[r²SCAN + SOC] Sr2ScRhO5 (Cmc21): valence-band spin splitting = 9 meV, spin splitting ΔCB = 2 meV
[r²SCAN + SOC] K3(S2O7)(HSO4) (P21/c): valence-band spin splitting = 0.00 meV, linear spin-splitting coefficient for holes = 0.00 eV Å, spin splitting ΔCB = 0.00 meV, conduction-band spin-splitting coefficient α = 0.00 eV Å
[r²SCAN + SOC] monoclinic Lu₄Al₂O₉: valence-band spin splitting = 0.00 meV, linear spin-splitting coefficient for holes = 0.00 eV Å, spin splitting ΔCB = 0.00 meV, conduction-band spin-splitting coefficient α = 0.00 eV Å
[r²SCAN + SOC] C₁₈H₈Ag₃N₃O₃ (C2/c, #15): valence-band spin splitting = 0.00 meV, linear spin-splitting coefficient for holes = 0.00 eV Å, spin splitting ΔCB = 0.00 meV, conduction-band spin-splitting coefficient α = 0.00 eV Å
[r²SCAN + SOC] FrTaBr₆ (C2/c, #15): valence-band spin splitting = 0.00 meV, linear spin-splitting coefficient for holes = 0.00 eV Å, spin splitting ΔCB = 0.00 meV, conduction-band spin-splitting coefficient α = 0.00 eV Å
[r²SCAN + SOC] Tl₂PbBr₄ (Pbam, #55): valence-band spin splitting = 0.00 meV, linear spin-splitting coefficient for holes = 0.00 eV Å, spin splitting ΔCB = 0.00 meV, conduction-band spin-splitting coefficient α = 0.00 eV Å
[r²SCAN + SOC] C₇H₅Br₂NO₂ (P-1, #2): valence-band spin splitting = 0.00 meV, linear spin-splitting coefficient for holes = 0.00 eV Å, spin splitting ΔCB = 0.00 meV, conduction-band spin-splitting coefficient α = 0.00 eV Å
[r²SCAN + SOC] Cs₅AcO₄ (C2/m, #12): valence-band spin splitting = 0.00 meV, linear spin-splitting coefficient for holes = 0.00 eV Å, spin splitting ΔCB = 0.00 meV, conduction-band spin-splitting coefficient α = 0.00 eV Å
[r²SCAN + SOC] Cs2ZrCl6 (Fm-3m): valence-band spin splitting = 0.00 meV, linear spin-splitting coefficient for holes = 0.00 eV Å, spin splitting ΔCB = 0.00 meV, conduction-band spin-splitting coefficient α = 0.00 eV Å
[r²SCAN + SOC] RaCuSF (P4/nmm, #129): valence-band spin splitting = 0.00 meV, linear spin-splitting coefficient for holes = 0.00 eV Å, spin splitting ΔCB = 0.00 meV, conduction-band spin-splitting coefficient α = 0.00 eV Å
[r²SCAN + SOC] Cs₂Sn₂ICl₅ (Amm2, #38): valence-band spin splitting = 22 meV, linear spin-splitting coefficient for holes = 0.99 eV Å, spin splitting ΔCB = 85 meV, conduction-band spin-splitting coefficient α = 1.7 eV Å
[r²SCAN + SOC] LuBiO₃ (C2/c, #15): valence-band spin splitting = 0.00 meV, linear spin-splitting coefficient for holes = 0.00 eV Å, spin splitting ΔCB = 0.00 meV, conduction-band spin-splitting coefficient α = 0.00 eV Å
[r²SCAN + SOC] Bi3W2SbO12 (P1): valence-band spin splitting = 21 meV, spin splitting ΔCB = 220 meV, conduction-band spin-splitting coefficient α = 0.70 eV Å
[r²SCAN + SOC] K₂CdI₂F₂ (I4/mmm, #139): valence-band spin splitting = 0.00 meV, linear spin-splitting coefficient for holes = 0.00 eV Å, spin splitting ΔCB = 0.00 meV, conduction-band spin-splitting coefficient α = 0.00 eV Å
[r²SCAN + SOC] K₄SrSi₃O₉ (Ama2, #40): valence-band spin splitting = 1 meV, spin splitting ΔCB = 0.00 meV
[r²SCAN + SOC] NaSrTaS₄ (P2₁/m, #11): valence-band spin splitting = 0.00 meV, linear spin-splitting coefficient for holes = 0.00 eV Å, spin splitting ΔCB = 0.00 meV, conduction-band spin-splitting coefficient α = 0.00 eV Å